{"compound": "surface reaction N(CH3)2_ads → CH3NCH2_ads + H_ads on single-crystal Rh(111)", "method": "harmonic transition-state theory on RPBE//rev-vdW-DF2", "log10 of the rate constant of the forward reaction in s⁻¹ at 200 °C": 8.4, "log10 of the rate constant of the forward reaction in s⁻¹ at 300 °C": 9.2, "log10 of the rate constant of the forward reaction in s⁻¹ at 400 °C": 9.8, "log10 of the site-normalized backward rate constant in s⁻¹ at unit coverages, 300 °C": 6.6}
{"compound": "cubic diamond (C)", "system": "substitutional chlorine atom (Cl_C), charge +1, spin 1, about C2v symmetry, nucleus: C with 4 C at 1.52 to 1.55 Å, 2.25 Å from the atom with the most spin, mean of 4 alike", "method": "DD-PBE0 on HSE06 geometries", "¹³C Fermi contact term a [MHz]": 17.3, "anisotropic ¹³C HFC A_aniso (A∥ = A_iso + 2A_aniso) [MHz]": 1.56, "atomic spin population (Voronoi partitioning) [electrons]": 0.029}
{"compound": "hydroxylated (0001) surface of α-Al2O3 at a bridging OH coverage of 15.3 nm⁻²", "system": "band of the umbrella of CH3 bonded to Si (3 modes per cell) at the reacting site after the step O-H* + SiMe3Cl → O-SiMe3* + HCl, lateral cell size 1.4 nm²", "method": "r2SCAN+rVV10", "remark": "not checked against measurements; the product may have lower forms", "surface-normal component of the infrared intensity per cell [km/mol]": 31}
{"compound": "monoclinic Ga2O3", "system": "arsenic on the oxygen site (As_O), charge +2, spin 1/2, on the O site with 3 Ga at a mean 1.91 Å, about C1 symmetry, nucleus: Ga with 5 O at 1.91 to 2.07 Å and 1 As at 2.48 Å, 2.48 Å from the atom with the most spin", "method": "DD-PBE0 on HSE06 geometries", "remark": "this charge is never the stable one", "CQ(⁶⁹Ga) [MHz]": -10.9, "atomic spin population (Voronoi partitioning) [electrons]": 0.065}
{"compound": "amorphous indium zinc oxide with an atomic In:Zn ratio of 1:1", "system": "In atom (bonded to 5 O; 3.66 Å from the defect) at an O vacancy holding one H (charge +1; as H on metal; the missing O was bonded to 1 In and 3 Zn; nearest metals Zn at 1.7 Å, In at 2.2 Å, Zn at 2.4 Å, Zn at 2.5 Å and In at 3.3 Å)", "method": "r²SCAN", "remark": "not checked against measurements; a learned potential made the glass; without the cell's charged background, about 0.2 eV higher per unit of positive charge; with the core hole its sign may differ", "ΔEB(In 1s, initial state) with respect to the pristine-film In average [eV]": -0.21, "initial-state In 1s core-level binding energy shift relative to the same atom in the defect-free structure [eV]": -0.02}
{"compound": "slab model of the tetragonal HfO2 (101) surface (P42/nmc, free-standing, 6 cation layers)", "system": "indexed on a 3.6 × 3.6 × 5.2 Å cell, bare, doped with 1 N for O and 1 F for O per 45 Å² cell, dopants in the outermost cation layer", "method": "r2SCAN+rVV10", "remark": "not checked against measurements; the doped film is only metastable", "shortest nitrogen–fluorine distance [Å]": 4.23, "avg. bond-vector change (far from dopants) [Å]": 0.01}
{"compound": "layer of P adatoms on the Al-terminated (001) surface of θ-phase CuAl2", "system": "simulation cell of 1.46 nm² in the surface plane", "method": "r2SCAN+rVV10//rev-vdW-DF2", "remark": "not checked against measurements; the surface itself rearranges; at best metastable in rev-vdW-DF2; may be far too high, as forms that rebuild the surface were set aside", "mean reaction energy per adsorbate for forming the adlayer from PH3(g) and H2(g), at 14.4 nm⁻² [eV]": -0.33}
{"compound": "interstitial Mg in amorphous LaAlO3", "system": "charge state +2, averaged over cells", "method": "PBEsol on r2SCAN geometries", "remark": "not checked against measurements; a learned potential made the glass; a lower path may be missing", "barrier to diffuse 10 Å from its lowest-energy site [eV]": 2.67}
{"compound": "removal of CO from gaseous RuBr(CO)2 to leave RuBr(CO)", "method": "PBE0-D3(BJ)//ωB97X-D3(BJ)", "remark": "not checked against measurements; a ground state's spin is unsure", "bond cleavage energy at 0 K [eV]": 2.27}
{"compound": "gaseous InCpCl2", "system": "name: dichloro(cyclopentadienyl)indium", "method": "ωB97X-D3(BJ)", "zero-point vibrational energy [eV]": 2.335}
{"compound": "the reaction SiCl3I* → SiCl3* + I* on Si-terminated tetragonal MoSi2(112)", "method": "rev-vdW-DF2", "TS Si···I distance (bond cleavage) [Å]": 2.55, "absolute value of the transition-state imaginary frequency, frozen slab [cm⁻¹]": 86, "net QTAIM charge on the adsorbate in the transition state [e]": -0.26, "zero-point energy contribution to the forward activation barrier [eV]": -0.02}
{"compound": "4H-SiC", "space_group": "P63mc", "system": "silicon-on-carbon antisite defect complexed with hydrogen in an interstitial position (Si_C–H_i), 4H polytype, charge 0, spin 1/2, on the hexagonal site of C, about Cs symmetry, nucleus: C with 4 Si at 1.87 to 1.90 Å, 4.78 Å from the atom with the most spin", "method": "HSE06", "remark": "this charge is never the stable one", "¹³C hyperfine tensor eigenvalue with the smallest absolute value [MHz]": 16.0, "¹³C hyperfine tensor eigenvalue with the second-largest absolute value [MHz]": 16.2, "principal ¹³C hyperfine coupling constant of largest magnitude [MHz]": 25.1, "part of the ¹³C hyperfine constant a_iso due to core-electron spin polarization [MHz]": -2.59}
{"compound": "α-cristobalite SiO2(101) with 4.9 single silanols per nm²", "system": "etch step (*O)3SiCl + HF(g) + H2O(g) → (*O)2SiClF + *OH + H2O(g) (HF breaking the Si-O back bond, with H2O as the proton's relay), 1.63 nm² cell", "method": "transition-state theory on RPBE//r2SCAN+rVV10", "remark": "r2SCAN+rVV10 missed its lab check on barriers; a higher saddle may lie on the way; a lower path may exist", "log10 of the rate constant in s⁻¹ for passage from the adsorbed state through the TS at 25 °C": -21.9, "log10 of the rate constant in s⁻¹ for passage from the adsorbed state through the TS at 250 °C": -7.5, "log10 of the rate constant in s⁻¹ for passage from the adsorbed state through the TS at 600 °C": 0.2}
{"compound": "Y,Ti-codoped m-Hf0.5Zr0.5O2 (P21/c), 12.5% Y and 6.25% Ti per cation site, compensating V_O on 3.12% of O sites", "system": "unstressed, disorder represented by a single Hf13Zr13Y4Ti2O62 quasirandom cell", "method": "PBEsol", "remark": "not checked against measurements", "total energy relative to the ferroelectric orthorhombic phase (Pca21) [meV per formula unit]": -32.2}
{"compound": "hydroxylated (-111) surface of monoclinic ZrO2 with 4.5 bridging OH groups per nm²", "system": "surface Zr atom (bonded to 6 O, and to Cl of the adsorbate; 1.5 Å below the adsorbate-free surface's top heavy atom) beside intact adsorbed MoO2Cl2, areal coverage of 0.75 per square nanometer", "method": "PBEsol ΔSCF on r2SCAN+rVV10 geometries", "remark": "its lab check passed, but had no case like this; its calibration, in a metal, may not carry over; a bond of the surface opens; less sure for a transition metal in a compound", "BE(Zr 3d5/2) relative to E_vac of the surface prior to adsorption (single-line experimental calibration) [eV]": 185.90}
{"compound": "an adlayer of CH3CH(CH2)CH3 on Al-terminated γ-TiAl(110)", "system": "1.37 nm² cell", "method": "RPBE//rev-vdW-DF2", "remark": "not checked against measurements", "mean reaction energy per adsorbate for forming the adlayer from CH4(g) and H2(g), at 0.7 nm⁻² [eV]": 3.44}